AMSET (on r2SCAN's bands) gives CuMg2GaSe4 in I-42m a photodiode electron mobility μn of 388.4 cm2/V·s and a hole mobility in the photodiode of 13.0 cm2/V·s.